Computed values

crystal & space group & system & theory & remark & result \\
\hline
(11-20)-oriented rhombohedral Cu$_{2}$NiBa surface & #166 & 6.2 Å thin film & HSE & - & average DOS within approximately ±0.2 eV of the Fermi level 0.462 states/eV per atom \\
(010)-oriented orthorhombic LaBa$_{3}$O$_{4}$ surface & #31 & 7.6 Å thin film & DFT-LDA & - & average DOS within approximately ±0.2 eV of the Fermi level 0.331 states/eV per atom \\
(110)-oriented tetragonal ordered Hf$_{0.2}$Ti$_{0.8}$C surface & #139 & 4.4 Å thin film & GGA-PBEsol & doubtful & average DOS within approximately ±0.2 eV of the Fermi level 0.188 states/eV per atom \\
(100)-oriented tetragonal In$_{2}$Ag$_{2}$Ba surface & #129 & 9.5 Å thin film & WC & - & average DOS within approximately ±0.2 eV of the Fermi level 0.733 states/eV per atom \\
(11-20)-oriented rhombohedral AlFeMnMoV surface & #160 & 4.1 Å thin film & HSE & - & average DOS within approximately ±0.2 eV of the Fermi level 0.698 states/eV per atom \\
GeSiC & I-4m2 & (100) surface, 8.3 Å film & GGA-PBEsol & - & average DOS within approximately ±0.2 eV of the Fermi level 0.220 states/eV per atom \\
BaY3Ru & - & (001) film, about 13 Å thick (on the ordered crystal's own axes), with Ca for the outermost Ba & GGA-PBEsol & - & average DOS within approximately ±0.2 eV of the Fermi level 0.968 states/eV per atom; spin polarization near E$_{F}$ 9.74 %; largest atomic spin magnetic moment 0.053 μB \\
(0001)-oriented hexagonal InPd$_{3}$ surface & #194 & 6.8 Å thin film & HSE & doubtful & average DOS within approximately ±0.2 eV of the Fermi level 0.302 states/eV per atom \\
Ir$_{3}$Ti$_{4}$ & - & (10-10) slab, thickness of about 13 Å, with substitution of the outermost Ti by Zr & HSE & - & average DOS within approximately ±0.2 eV of the Fermi level 0.454 states/eV per atom \\
VHf2NbC4 & C2/m & (010) surface, 6.3 Å film & GGA-PBEsol & - & average DOS within approximately ±0.2 eV of the Fermi level 0.358 states/eV per atom \\
(010)-oriented orthorhombic Sn$_{4}$RhLa$_{2}$ surface & #38 & 11.5 Å thin film & vdW-DF3-opt1 & - & average DOS within approximately ±0.2 eV of the Fermi level 0.774 states/eV per atom \\
(10-10)-oriented hexagonal Rh$_{5}$W surface & #189 & 4.1 Å thin film & HSE & - & average DOS within approximately ±0.2 eV of the Fermi level 0.689 states/eV per atom \\
(11-20)-oriented rhombohedral Cu$_{2}$YMg$_{2}$Ge$_{2}$ surface & #166 & 10.5 Å thin film & GGA-PBEsol & - & average DOS within approximately ±0.2 eV of the Fermi level 0.325 states/eV per atom \\
AlRh$_{5}$ & - & (101) slab, roughly 11 Å in thickness, a {331} face of the cubic parent, outermost rhodium substituted with iridium & r²SCAN & - & average DOS within approximately ±0.2 eV of the Fermi level 1.107 states/eV per atom \\
Y2PdGa & P4/mmm & (110) surface, 9.9 Å film & r²SCAN & doubtful & average DOS within approximately ±0.2 eV of the Fermi level 0.603 states/eV per atom \\
(010)-oriented monoclinic AuPdCa$_{2}$ surface & #11 & 4.5 Å thin film & HSE & doubtful & average DOS within approximately ±0.2 eV of the Fermi level 0.455 states/eV per atom \\
(100)-oriented tetragonal Rh$_{2}$YB$_{2}$C surface & #139 & 9.4 Å thin film & r2SCAN+SOC & - & average DOS within approximately ±0.2 eV of the Fermi level 0.276 states/eV per atom \\
(101)-oriented tetragonal PtRu$_{2}$Ti$_{3}$ surface & #123 & 5.9 Å thin film & HISS & - & average DOS within approximately ±0.2 eV of the Fermi level 0.251 states/eV per atom \\
(110)-oriented cubic GaRh$_{2}$Mn surface & #225 & 6.3 Å thin film & HISS & - & average DOS within approximately ±0.2 eV of the Fermi level 0.264 states/eV per atom; largest atomic spin magnetic moment 4.465 μB \\
NbV2Ga2 & - & (001) film, about 10 Å thick ({110} on the underlying tetragonal axes) & HSE & - & average DOS within approximately ±0.2 eV of the Fermi level 0.365 states/eV per atom; spin polarization near E$_{F}$ 7.94 %; largest atomic spin magnetic moment 2.209 μB \\
hexagonal RhTiAs & #189 & - & GGA-PBEsol & - & average DOS within approximately ±0.2 eV of the Fermi level 0.608 states/eV per atom; G$_{VRH}$ 80.15 GPa; Young's modulus (Voigt–Reuss–Hill average) 211.9 GPa; elastic modulus C$_{11}$ 310.9 GPa; elastic modulus C$_{12}$ 153.3 GPa; elastic modulus C$_{13}$ 146.2 GPa \\
L12 PtNi3 & Pm-3m & (311) surface, 6.5 Å film & GGA-PBEsol & - & average DOS within approximately ±0.2 eV of the Fermi level 1.605 states/eV per atom; spin polarization near E$_{F}$ -69.37 %; largest atomic spin magnetic moment 0.828 μB \\
Pt2Ga2Al & P-3m1 & (0001) surface, 10.3 Å film & HSE12 & - & average DOS within approximately ±0.2 eV of the Fermi level 0.138 states/eV per atom \\
(110)-oriented tetragonal Al$_{5}$NiRu$_{4}$ surface & #123 & 8.4 Å thin film & HSE & - & average DOS within approximately ±0.2 eV of the Fermi level 0.451 states/eV per atom \\